DFT results

compound; space group; case; method; remark; result
hexagonal Zr₃PtPd₂Al₃ (101̄0); P6̄2m; film 11.9 angstroms in thickness; DFT-r2SCAN; -; electronic density of states near the Fermi level (within about 0.2 eV) 0.623 states/eV per atom
monoclinic W₄Ni₃ (010); Cm; film 5.3 angstroms in thickness; DFT-r2SCAN; doubtful: the cells may differ in a second way, such as a distortion that only some of them made, so their differences needn't come from the stated change; electronic density of states near the Fermi level (within about 0.2 eV) 0.945 states/eV per atom
hexagonal Zr₂Ga (101̄0); P6₃/mmc; film 8.3 angstroms in thickness; DFT-PBEsol; doubtful; electronic density of states near the Fermi level (within about 0.2 eV) 1.303 states/eV per atom
tetragonal Au₃Ag₂ (110); P4/m; film 4.5 angstroms in thickness; DFT (LDA); -; electronic density of states near the Fermi level (within about 0.2 eV) 0.227 states/eV per atom
ScAgSn; P63mc; (10-10) surface, 15.8 Å film; DFT-r2SCAN; -; electronic density of states near the Fermi level (within about 0.2 eV) 0.380 states/eV per atom
LaRhPdSbAs; P4/nmm; (100) surface, 8.9 Å film; DFT-r2SCAN; -; electronic density of states near the Fermi level (within about 0.2 eV) 0.556 states/eV per atom
Ta₂W; -; (001) surface slab, around 10 angstroms thick, outermost tantalum swapped out for vanadium; DFT-HSE06; -; "electronic density of states near the Fermi level (within about 0.2 eV) 0.931 states/eV per atom; spin polarisation in the vicinity of the Fermi level 15.51 %; largest on-site spin moment 1.954 Bohr magnetons"
PtPdTe4; C2/m; (110) surface, 7.9 Å film; DFT-PBEsol; -; electronic density of states near the Fermi level (within about 0.2 eV) 0.473 states/eV per atom
MgZr₂Au₃; -; (101) surface slab, approximately 12 Å in thickness, {301}-oriented in the parent tetragonal frame, mercury in place of the outermost gold; HISS; -; electronic density of states near the Fermi level (within about 0.2 eV) 0.601 states/eV per atom
rhombohedral Ba₂PtSi; R3m; -; r2SCAN+SOC; -; "electronic density of states near the Fermi level (within about 0.2 eV) 0.749 states/eV per atom; average Fermi velocity 2.872 10⁵ m/s"
tetragonal Ti₂Mo₂Rh (110); I4/mmm; film 8.8 angstroms in thickness; DFT-PBEsol; -; electronic density of states near the Fermi level (within about 0.2 eV) 0.852 states/eV per atom
SrMgZn; P4/nmm; (101) surface, 7.9 Å film; DFT-HSE06; -; electronic density of states near the Fermi level (within about 0.2 eV) 0.606 states/eV per atom
orthorhombic InGa₂N₂As (100); Imm2; film 6.9 angstroms in thickness; DFT-PBEsol; -; electronic density of states near the Fermi level (within about 0.2 eV) 0.056 states/eV per atom
orthorhombic PtNiCu₃ (110); Imm2; film 6.3 angstroms in thickness; DFT-r2SCAN; -; electronic density of states near the Fermi level (within about 0.2 eV) 0.781 states/eV per atom
monoclinic SrZn₂Sn₂ (100); P2₁/m; film 4.7 angstroms in thickness; rev-vdW-DF2; -; electronic density of states near the Fermi level (within about 0.2 eV) 0.491 states/eV per atom
LaYAgAl; P4mm; (110) surface, 5.0 Å film; DFT-r2SCAN; -; electronic density of states near the Fermi level (within about 0.2 eV) 1.132 states/eV per atom
AgCu₂; -; (112̄0) surface slab, film thickness ~8 Å, {211}-oriented with respect to the parent cubic axes, Rh in place of the outermost Ag; DFT-r2SCAN; doubtful; electronic density of states near the Fermi level (within about 0.2 eV) 0.359 states/eV per atom
tetragonal Fe₅Sb₄ (110); I4/m; film 6.5 angstroms in thickness; DFT-r2SCAN; -; "electronic density of states near the Fermi level (within about 0.2 eV) 0.494 states/eV per atom; spin polarisation in the vicinity of the Fermi level -14.20 %; largest on-site spin moment 2.683 Bohr magnetons"
trigonal Mo₃MnAl₂C₂ (112̄0); P3m1; film 7.4 angstroms in thickness; DFT-HSE06; -; "electronic density of states near the Fermi level (within about 0.2 eV) 0.301 states/eV per atom; spin polarisation in the vicinity of the Fermi level 7.15 %; largest on-site spin moment 3.333 Bohr magnetons"
Mg₄PdAu₂; -; (0001) surface slab, ~15 Å thick, indexed on the ordered crystal's axes, outermost Mg replaced by Ag; DFT-PBEsol; -; electronic density of states near the Fermi level (within about 0.2 eV) 0.357 states/eV per atom
orthorhombic RhPt₂B (100); Pmmn; film 8.3 angstroms in thickness; DFT-PBEsol; doubtful: the cells may differ in a second way, such as a distortion that only some of them made, so their differences needn't come from the stated change; electronic density of states near the Fermi level (within about 0.2 eV) 0.815 states/eV per atom
monoclinic AgBrCl; P2₁/m; 2D form, number of layers: 2; r2SCAN+D3(BJ); -; electronic density of states near the Fermi level (within about 0.2 eV) 0.694 states/eV per atom
Heusler TiCo₂Al (110); Fm3̄m; film 4.1 angstroms in thickness; DFT-PBEsol; -; "electronic density of states near the Fermi level (within about 0.2 eV) 0.652 states/eV per atom; largest on-site spin moment 0.000 Bohr magnetons"
tetragonal Ta₄Al₅ (110); I4/mmm; film 12.5 angstroms in thickness; LDA (VWN); -; electronic density of states near the Fermi level (within about 0.2 eV) 0.534 states/eV per atom